Compound & Method & Conduction band offset Ec(Hg0.4375Zn0.5625Te) − Ec(CdSe0.0625Te0.9375) [eV] & Valence band offset Ev(CdSe0.0625Te0.9375) − Ev(Hg0.4375Zn0.5625Te) [eV] & Calculated bandgap of CdSe0.0625Te0.9375 [eV] & Calculated bandgap of Hg0.4375Zn0.5625Te [eV] \\
\hline
CdSeTe (Te content 93.75%)/HgZnTe (Hg content 43.75%) heterojunction on CdTe(001) & HSE06 + SOC & -0.246 & -0.349 & 1.199 & 0.604 \\